Calculated properties

Compound; Space group; Case; Method; Remark; Result
bare Cu(100); -; ordered monolayer of the carboxylic acid C11H5F17O2 (R-COOH → RCOO* + ½ H2, R = 1H,1H,2H,2H-perfluorodecyl); optB88-vdW on rev-vdW-DF2 geometries; "not checked against measurements; a small difference, which magnifies errors"; "ΔE per added molecule (2.25 → 2.63 molecules/nm², ΔE < 0 favorable) -2.6 eV; ΔE per added molecule (2.63 → 3.16 molecules/nm², ΔE < 0 favorable) -1.4 eV"
NiSi (nickel monosilicide); Pnma; free-standing (010) slab, 1.84 nm thick,, 11 layers of atoms, upper face decorated with ordered nitrogen adatoms (3.5 nm⁻²), J ∥ [100], T = 300 K; RPBE on rescaled r2SCAN geometries; not checked against measurements; "ballistic conductance per unit width 11.3 G₀/nm; ballistic conductance per unit cross-sectional area 0.470 ×10¹⁵ S/m²; area-normalized ballistic conductance relative to bulk 0.738; CRTA conductivity divided by the bulk value at identical τ 0.523; ballistic conductance relative to the clean film along the same crystal direction 0.795"
CH3CH(C)CH3 on Al-terminated γ-TiAl(110); -; -; rev-vdW-DF2; this method missed its lab check; formation energy referenced to gas-phase CH4 and H2 2.56 eV
Cl2 adsorbed on fluorinated wurtzite ZnO(10-10), with 11.9 F per nm²; -; coverage 0.75 per nm², intact; r2SCAN+rVV10; the surface is metastable, as it has a lower form; "shortest bond from adsorbate Cl to surface Zn 2.83 Å; largest change in d(Cl–Cl) from the free to the adsorbed molecule 0.009 Å"
aqueous [PdCl(H2O)3]⁺; -; square planar, singlet; B3LYP-D4/C-PCM with no outer waters; -; "O-H bond distance (most positive H) 0.976 Å; zero-point energy correction 203.9 kJ/mol; number of atoms directly bonded to the palladium atom 4"
gas-phase reaction WOF4 → WOF3 + F; -; -; CCSD(T)//PBE0-D3(BJ); -; reaction enthalpy ΔrH at T = 298 K 538.3 kJ/mol
β-Si3N4; P63/m; Sb on N's site, on the N site with 3 Si neighbours at a mean 1.74 Å, net spin 0 μB at charge +2 and 1 μB at charge +1, in a metastable form at charge +2; DD-r2SCAN; "it has rearranged away from the named sites; one charge is never the lowest (negative U); such values missed their lab check"; "ΔE_rel at q = +2, initial geometry q = +1 1.32 eV; Huang–Rhys factor for lattice relaxation after the charge-state change +1 → +2, evaluated in charge state +2 31; effective vibrational energy ħΩ of the charge +2 state along the +2/+1 configuration coordinate 38 meV; ΔE_rel at q = +1, initial geometry q = +2 1.26 eV; Huang–Rhys factor for lattice relaxation after the charge-state change +2 → +1, evaluated in charge state +1 31; effective vibrational energy ħΩ of the charge +1 state along the +2/+1 configuration coordinate 36 meV"
a-HfO2 with an OH site density of 6.7 sites/nm²; -; full inhibitor layer of 1-hexyne (bound by BuCCH + OH* → C6H9* + H2O), 1.19 nm² supercell, coverage of 5.0 molecules/nm²; rev-vdW-DF2//r2SCAN+rVV10; "r2SCAN+rVV10 missed its lab check on layers' densities and losses; one patch of a glass that a learned potential made; the full layer is unfavourable at 200 °C and 100 Pa"; "mean per-molecule reaction energy (ΔE) 0.73 eV; reaction energy for reinstating the most weakly bound molecule in the layer 0.79 eV"